| Crystal | Space group | System | Functional | Remark | Result |
|---|---|---|---|---|---|
| orthorhombic magnesium mercury sulfide MgHg2S3 | Immm | on the lattice of MgCd2S3 | PET-OMAD-S (machine-learned potential) | without LO-TO splitting | highest optical phonon frequency at Γ 256 cm⁻¹ |
| FrAlS2 | C2/c | - | DFT-PBEsol | - | εs 7.9 |